| Compound | Space group | Theory | Result |
|---|---|---|---|
| KBi2SbO6 | R3 | r²SCAN | abs(CQ) for Sb 24.0 MHz; highest ν_NQR(Sb) 7.19 MHz |
| C16H13BBrNO2 | P21 | r2SCAN+rVV10 | abs(CQ) for N 4.60 MHz; highest ν_NQR(N) 3.70 MHz; EFG Vzz (Br) 72.4 ×10²¹ V/m²; ηQ(Br) 0.09; abs(CQ) for Br 541 MHz; highest ν_NQR(Br) 271 MHz |